DFT results

With DFT-PBEsol, we obtain for YAlIn2F8 in P-1 (remark: doubtful: the cell and its end members may not have kept one structure) an energy of mixing from AlInF4 and YInF4 in the C2/c structure of -4.136 meV/atom.